With rev-vdW-DF2, we obtain for the band of the umbrella of SiH3 bonded to O (one mode per cell) at the reacting site before the step O-H* + O-SiH3* → (O)2SiH2* + H2 (earlier: SiH3(NiPr2) binds at O-H and loses NiPr2 as HNiPr2) on amorphous SiO$_{2}$ with 4.1 OH/nm² (simulation cell of 1.5 nm²) (remark: not checked against measurements; one small patch, and a learned potential made the glass) an IR intensity per cell with the field normal to the surface of 53 km/mol. Calculations on the band of the antisymmetric Si-H stretch of SiH3 bonded to Ge (one mode per cell) at the reacting site before the step SiH3* → SiH* + H2(g) (at two bonded surface atoms (Ge-SiH3 and Ge-H)) on otherwise H-covered Si(110) (1.3 nm² cell) with r2SCAN+rVV10 (remark: not checked against measurements; this method's intensities are noisy on Si and Ge, and weak ones by twofold or more) yield an IR intensity per cell with the field normal to the surface of 0.1 km/mol.